Computed values

a-Ga-Zn-O (cation ratio Ga:Zn = 1:1), O atom (bonded to 2 Ga and 1 Zn; 3.44 Å from the defect) at an O vacancy (charge +2; the missing O was bonded to 1 Ga and 2 Zn; nearest metals Ga at 1.8 Å, Zn at 2.1 Å, Zn at 2.2 Å, Ga at 3.2 Å and Zn at 3.5 Å) by HSE06 on r2SCAN geometries (remark: such values missed their lab check; a learned potential made the glass) → quadrupole coupling C_Q of ¹⁷O 5.10 MHz
amorphous In-Ga-Zn oxide (In:Ga:Zn = 1:3:6), O atom (bonded to 1 In, 1 Ga and 2 Zn at 1.86 to 2.19 Å), defect-free, quenched sample 4 by LAK on r2SCAN geometries (remark: such values missed their lab check; a learned potential made the glass) → quadrupole coupling C_Q of ¹⁷O 3.35 MHz
a-In-Zn-O (cation ratio In:Zn = 1:1), O atom (bonded to 2 In and 2 Zn at 2.01 to 2.31 Å), defect-free, quenched sample 2 by r²SCAN (remark: such values missed their lab check; a learned potential made the glass) → quadrupole coupling C_Q of ¹⁷O 3.00 MHz, field-gradient asymmetry η 0.89
a-Ga-Zn-O (cation ratio Ga:Zn = 1:5), O atom (neighbours Zn at 1.93 Å (which has 4 O), Zn at 1.95 Å (3 O), Ga at 1.96 Å (4 O), Zn at 1.97 Å (4 O); 2.86 Å from the defect) at an O vacancy (charge +2; the missing O was bonded to 4 Zn; nearest metals Zn at 2.4 Å, Zn at 2.5 Å, Zn at 2.5 Å, Zn at 2.7 Å and Zn at 3.6 Å) by HSE06 on r2SCAN geometries (remark: such values missed their lab check; a learned potential made the glass) → quadrupole coupling C_Q of ¹⁷O 2.34 MHz, field-gradient asymmetry η 0.42
amorphous form of InGaZnO4, O atom (bonded to 1 Ga and 2 Zn; 3.76 Å from the defect) at an O vacancy (charge 0; the missing O was bonded to 3 In and 1 Ga; nearest metals In at 1.8 Å, In at 2.0 Å, In at 2.2 Å, Ga at 2.4 Å and Ga at 3.3 Å) by HSE06 on r2SCAN geometries (remark: such values missed their lab check; a learned potential made the glass) → quadrupole coupling C_Q of ¹⁷O 4.50 MHz
amorphous In-Ga-Zn oxide (In:Ga:Zn = 2:1:1), O atom (bonded to 2 In, 1 Ga and 1 Zn at 1.93 to 2.16 Å) (the lower in coupling of 2 such), defect-free, quenched sample 2 by r²SCAN (remark: such values missed their lab check; a learned potential made the glass) → quadrupole coupling C_Q of ¹⁷O -2.35 MHz, field-gradient asymmetry η 0.17
a-In-Zn-O (cation ratio In:Zn = 1:3), O atom (bonded to 4 Zn at 1.93 to 2.01 Å), defect-free, quenched sample 2 by r2SCAN with semicore states (remark: such values missed their lab check; a learned potential made the glass) → quadrupole coupling C_Q of ¹⁷O 2.16 MHz
a-In-Ga-O (cation ratio In:Ga = 1:1), O atom (bonded to 1 In and 2 Ga; 3.33 Å from the defect) at an O vacancy (charge 0; the missing O was bonded to 1 In and 2 Ga; nearest metals Ga at 1.7 Å, Ga at 1.7 Å, In at 2.5 Å, In at 2.9 Å and Ga at 3.2 Å) by HSE06 on r2SCAN geometries (remark: such values missed their lab check; a learned potential made the glass) → quadrupole coupling C_Q of ¹⁷O 3.83 MHz
amorphous In-Ga-Zn oxide (In:Ga:Zn = 3:1:2), O atom (bonded to 2 In, 1 Ga and 1 Zn at 1.88 to 2.19 Å), defect-free, quenched sample 7 by LAK on r2SCAN geometries (remark: such values missed their lab check; a learned potential made the glass) → quadrupole coupling C_Q of ¹⁷O 2.25 MHz
In-Ga-Zn oxide (amorphous, 1:2:1 metal atomic ratio), O atom (bonded to 1 Ga and 3 Zn; 3.53 Å from the defect) at an O vacancy holding one H (charge -1; as H on metal; the missing O was bonded to 3 Ga; nearest metals Ga at 1.4 Å, Zn at 2.0 Å, Ga at 2.3 Å, Zn at 3.0 Å and Ga at 3.2 Å) by HSE06 on r2SCAN geometries (remark: such values missed their lab check; a learned potential made the glass; metals trap two of the electrons, and in HSE06 such forms are almost never as stable as charge +1) → quadrupole coupling C_Q of ¹⁷O -2.27 MHz
In-Ga-Zn oxide (amorphous, 1:3:2 metal atomic ratio), O atom (bonded to 2 Ga and 1 Zn; 3.80 Å from the defect) at interstitial H (charge -1; as H on metal; nearest metals Zn at 1.9 Å, In at 1.9 Å, Ga at 2.6 Å, In at 2.8 Å and Zn at 2.8 Å) by HSE06 on r2SCAN geometries (remark: such values missed their lab check; a learned potential made the glass; usually not the lowest form at this charge; includes a lasting rearrangement of the glass) → quadrupole coupling C_Q of ¹⁷O 4.39 MHz
amorphous In-Zn oxide (In:Zn = 2:1), O atom (bonded to 2 In and 2 Zn; 3.69 Å from the defect) at an O vacancy (charge +2; the missing O was bonded to 3 In and 1 Zn; nearest metals Zn at 1.9 Å, In at 2.1 Å, In at 2.4 Å, In at 2.9 Å and In at 3.3 Å) by HSE06 on r2SCAN geometries (remark: such values missed their lab check; a learned potential made the glass; includes a lasting rearrangement of the glass) → quadrupole coupling C_Q of ¹⁷O 1.81 MHz
a-In-Ga-O (cation ratio In:Ga = 1:5), O atom (bonded to 2 In and 1 Ga; 2.65 Å from the defect) at an O vacancy (charge +2; the missing O was bonded to 3 Ga; nearest metals Ga at 2.0 Å, Ga at 2.2 Å, Ga at 2.3 Å, Ga at 3.2 Å and Ga at 3.9 Å) by HSE06 on r2SCAN geometries (remark: such values missed their lab check; a learned potential made the glass) → quadrupole coupling C_Q of ¹⁷O 5.77 MHz
amorphous Ga2O3, O atom (neighbours Ga at 1.83 Å (which has 4 O), Ga at 1.84 Å (4 O), Ga at 1.86 Å (4 O); 2.45 Å from the defect) at an O vacancy holding one H (charge +1; as H on metal; the missing O was bonded to 3 Ga; nearest metals Ga at 1.8 Å, Ga at 1.8 Å, Ga at 2.6 Å, Ga at 3.1 Å and Ga at 3.4 Å) by HSE06 on r2SCAN geometries (remark: such values missed their lab check; a learned potential made the glass) → quadrupole coupling C_Q of ¹⁷O 6.41 MHz, field-gradient asymmetry η 0.46
In-Ga-Zn oxide (amorphous, 1:4:1 metal atomic ratio), O atom (bonded to 2 Ga and 2 Zn; 2.91 Å from the defect) at an O vacancy (charge 0; the missing O was bonded to 3 Ga; nearest metals Ga at 1.5 Å, Ga at 1.7 Å, Ga at 2.3 Å, Ga at 3.1 Å and Zn at 3.1 Å) by LAK on r2SCAN geometries (remark: such values missed their lab check; a learned potential made the glass) → quadrupole coupling C_Q of ¹⁷O -2.58 MHz
In-Ga-Zn oxide (amorphous, 2:1:2 metal atomic ratio), O atom (bonded to 3 In; 3.74 Å from the defect) at an O vacancy (charge +2; the missing O was bonded to 2 In and 2 Zn; nearest metals Zn at 1.8 Å, In at 2.3 Å, Zn at 2.9 Å, In at 2.9 Å and Zn at 3.2 Å) by r²SCAN (remark: such values missed their lab check; a learned potential made the glass) → quadrupole coupling C_Q of ¹⁷O 5.47 MHz, field-gradient asymmetry η 0.65
In-Ga-Zn oxide (amorphous, 1:1:4 metal atomic ratio), O atom (bonded to 1 Ga and 3 Zn; 3.17 Å from the defect) at an O vacancy holding one H (charge -1; as H on metal; the missing O was bonded to 4 Zn; nearest metals Zn at 1.9 Å, Zn at 2.1 Å, Zn at 2.1 Å, Zn at 2.8 Å and Zn at 3.0 Å) by HSE06 on r2SCAN geometries (remark: such values missed their lab check; a learned potential made the glass; it may ionize in a larger cell; metals trap two of the electrons, and in HSE06 such forms are almost never as stable as charge +1) → quadrupole coupling C_Q of ¹⁷O 3.12 MHz
In-Ga-Zn oxide (amorphous, 2:1:3 metal atomic ratio), O atom (bonded to 1 In and 3 Zn at 1.96 to 2.17 Å), defect-free, quenched sample 2 by r²SCAN (remark: such values missed their lab check; a learned potential made the glass) → quadrupole coupling C_Q of ¹⁷O -1.55 MHz, field-gradient asymmetry η 0.42
a-In-Zn-O (cation ratio In:Zn = 1:5), O atom (bonded to 1 In and 3 Zn; 2.39 Å from the defect) at interstitial H (charge +1; as a hydroxyl; nearest metals Zn at 2.3 Å, Zn at 2.4 Å, Zn at 2.4 Å, Zn at 2.5 Å and Zn at 2.9 Å) by LAK on r2SCAN geometries (remark: such values missed their lab check; a learned potential made the glass; includes a lasting rearrangement of the glass) → quadrupole coupling C_Q of ¹⁷O 1.59 MHz
In-Ga-Zn oxide (amorphous, 4:2:3 metal atomic ratio), O atom (bonded to 1 Ga and 2 Zn at 1.83 to 1.96 Å), defect-free, quenched sample 5 by r²SCAN (remark: such values missed their lab check; a learned potential made the glass) → quadrupole coupling C_Q of ¹⁷O 5.03 MHz, field-gradient asymmetry η 0.15
amorphous In-Ga oxide (In:Ga = 3:1), O atom (bonded to 3 In; 3.03 Å from the defect) at an O vacancy holding one H (charge +1; as H on metal; the missing O was bonded to 1 In and 2 Ga; nearest metals Ga at 1.8 Å, Ga at 2.2 Å, In at 2.3 Å, In at 3.2 Å and Ga at 3.2 Å) by HSE06 on r2SCAN geometries (remark: such values missed their lab check; a learned potential made the glass) → quadrupole coupling C_Q of ¹⁷O 6.12 MHz
In-Ga-Zn oxide (amorphous, 3:1:1 metal atomic ratio), O atom (bonded to 3 In and 1 Zn; 3.33 Å from the defect) at an O vacancy (charge 0; the missing O was bonded to 2 In and 2 Zn; nearest metals In at 1.8 Å, Zn at 2.0 Å, Zn at 2.1 Å, In at 2.4 Å and Zn at 3.2 Å) by LAK on r2SCAN geometries (remark: such values missed their lab check; a learned potential made the glass) → quadrupole coupling C_Q of ¹⁷O 2.02 MHz
amorphous Ga-Zn oxide (Ga:Zn = 1:2), O atom (bonded to 4 Zn; 3.92 Å from the defect) at an O vacancy (charge 0; the missing O was bonded to 2 Ga and 1 Zn; nearest metals Ga at 1.6 Å, Ga at 1.6 Å, Zn at 2.9 Å, Zn at 3.4 Å and Zn at 3.4 Å) by LAK on r2SCAN geometries (remark: such values missed their lab check; a learned potential made the glass; includes a lasting rearrangement of the glass) → quadrupole coupling C_Q of ¹⁷O 4.19 MHz
amorphous form of In2O3, O atom (bonded to 4 In at 2.13 to 2.28 Å), defect-free, quenched sample 1 by r2SCAN with semicore states (remark: such values missed their lab check; a learned potential made the glass) → quadrupole coupling C_Q of ¹⁷O -1.02 MHz